Formula; Space group; Functional; E_VBM − E_VBM(opposite spin) [eV]; E_CBM(opposite spin) − E_CBM [eV]
Ca3Co(SeO3)4; No. 88; r²SCAN+U; 0.55; 0.53
CuInGaO4; No. 160; r²SCAN+U; 0.56; 0.04
K2Pt3US6; No. 69; r2SCAN; 0.72; 0.56
KPb2NpBr8; No. 10; r²SCAN+U; 0.88; 0.04
CaPaF6; No. 225; r2SCAN; 5.65; 0.03
Rb3CaF6; No. 2; r2SCAN; 0.03; 5.77
LiCaPdF6; No. 102; r2SCAN; 1.00; 0.55
K3PaF7; No. 8; r2SCAN; 5.41; 0.12
CsFeF3; No. 15; r²SCAN+U; 0.19; 0.10
Cs2CoF6 (caesium hexafluorocobaltate(IV)); No. 225; r²SCAN+U; 0.38; 0.44
Cs3Rb2PuO6; C2/m; r²SCAN+U; 0.04; 0.25
CsGdP4O12; No. 14; r2SCAN; 0.03; 1.08
NpPu4O10; No. 87; r²SCAN+U; 1.44; 0.97
V5Sb(PO4)6; No. 1; r²SCAN+U; 0.31; 0.97
NaInUCl6; No. 163; r²SCAN+U; 0.30; 0.93
K3CeY2S6; No. 12; r²SCAN+rVV10; 1.99; 0.06